DFT results

WSi₂N₄ in R3m, C incorporated on the N sublattice by the study of a defect (r²SCAN+rVV10, against HSE06's band edges) → defect's formation energy in mid-gap, under the growth that favours it 1.13 eV
Be₃ZnTe₄ in Pmn2₁, H in an interstitial position by the study of a defect (r²SCAN+rVV10, against HSE06's band edges) → defect's formation energy in mid-gap, under the growth that favours it 1.60 eV
scheelite-type HfSiO4 in I41/a, interstitial Cu by the study of a defect (r²SCAN, against HSE06's band edges) → defect's formation energy in mid-gap, under the growth that favours it 4.89 eV, mid-gap cost of interstitial Cu from its element 4.89 eV
LiGe₂N₃ in Cmc2₁, C incorporated on the N sublattice by the study of a defect (r²SCAN, against HSE06's band edges) → defect's formation energy in mid-gap, under the growth that favours it 3.15 eV
BiCa₃I₃ in Pmmm, H in an interstitial position by the study of a defect (r²SCAN+rVV10, against HSE06's band edges, with one trapped carrier's self-interaction removed) → defect's formation energy in mid-gap, under the growth that favours it 1.22 eV
PtPdS₂ in P4₂/m, H in an interstitial position by the study of a defect (r²SCAN+rVV10, against HSE06's band edges) → defect's formation energy in mid-gap, under the growth that favours it 0.33 eV
Bi₅La₃O₈I₈ in Cmm2, Pb incorporated on the Bi sublattice by the study of a defect (r²SCAN+rVV10, against HSE06's band edges, with one trapped carrier's self-interaction removed) → defect's formation energy in mid-gap, under the growth that favours it 0.37 eV
IrSbTe in P2₁3, H in an interstitial position by the study of a defect (r²SCAN+rVV10, against HSE06's band edges) → defect's formation energy in mid-gap, under the growth that favours it 1.13 eV
LiCuZnSiS4 in Pc, Ni on Cu's site by the study of a defect (r²SCAN, against HSE06's band edges) → defect's formation energy in mid-gap, under the growth that favours it 0.64 eV
CuI in Pnma, H in an interstitial position by the study of a defect (r²SCAN, against HSE06's band edges) → defect's formation energy in mid-gap, under the growth that favours it 1.61 eV
ZnAg₂SiO₄ in Pc, N incorporated on the O sublattice by the study of a defect (r²SCAN, against HSE06's band edges) → defect's formation energy in mid-gap, under the growth that favours it 4.62 eV
Zr₂Sm₂O₅SeS in C2/m, N incorporated on the O sublattice by the study of a defect (r²SCAN, against HSE06's band edges, with one trapped carrier's self-interaction removed) → defect's formation energy in mid-gap, under the growth that favours it 0.59 eV
AlBe₂Zn₁₂Mg₄CuTe₂₀ in P1, Li incorporated on the Zn sublattice by the study of a defect (r²SCAN, against HSE06's band edges) → defect's formation energy in mid-gap, under the growth that favours it -0.21 eV
Al₁₄P₈Te₉ in P2₁, vanadium incorporated on the Al sublattice by the study of a defect (r²SCAN, against HSE06's band edges) → defect's formation energy in mid-gap, under the growth that favours it 1.25 eV
orthorhombic ZnSiN2 in Pna21, Ge on N's site by the study of a defect (r²SCAN+rVV10, against HSE06's band edges) → defect's formation energy in mid-gap, under the growth that favours it 5.94 eV
PbK₂O₂ in P1̄, N incorporated on the O sublattice by the study of a defect (r²SCAN, against HSE06's band edges) → defect's formation energy in mid-gap, under the growth that favours it 2.85 eV
Al₃Zn₂Cd₂Cu₃Te₈Se₂ in C2, H in an interstitial position by the study of a defect (r²SCAN, against HSE06's band edges) → defect's formation energy in mid-gap, under the growth that favours it 1.76 eV
orthorhombic SiS2 in Ibam, Al on Si's site by the study of a defect (r²SCAN+rVV10, against HSE06's band edges) → defect's formation energy in mid-gap, under the growth that favours it 0.26 eV
As2P2S7 in P21/c, Ge on As's site by the study of a defect (r²SCAN+rVV10, against HSE06's band edges) → defect's formation energy in mid-gap, under the growth that favours it 0.72 eV
WCa₂O₅ in P2₁/c, F in an interstitial position by the study of a defect (r²SCAN, against HSE06's band edges) → defect's formation energy in mid-gap, under the growth that favours it 1.40 eV, mid-gap cost of interstitial F from its element -2.16 eV
Al₂Mg₂O₅ in Pmma, Cu in an interstitial position by the study of a defect (r²SCAN, against HSE06's band edges, with one trapped carrier's self-interaction removed) → defect's formation energy in mid-gap, under the growth that favours it 2.74 eV, mid-gap cost of interstitial Cu from its element 2.74 eV
Y3BiO3 in C2/m, Cr on Y's site by the study of a defect (r²SCAN, against HSE06's band edges) → defect's formation energy in mid-gap, under the growth that favours it 1.16 eV
Ba4Pt2HfTiO12 in R-3m, O vacancy by the study of a defect (r²SCAN+rVV10, against HSE06's band edges) → defect's formation energy in mid-gap, under the growth that favours it 2.00 eV
Al₄Mg₃O₉ in P1̄, Cu in an interstitial position by the study of a defect (r²SCAN, against HSE06's band edges, with one trapped carrier's self-interaction removed) → defect's formation energy in mid-gap, under the growth that favours it 3.13 eV, mid-gap cost of interstitial Cu from its element 3.13 eV